Calculated properties

crystal	system	functional	CBM depth below vacuum [eV]
zinc blende SiGe	(110) surface, H-terminated 13.8 Å slab	LDA	3.73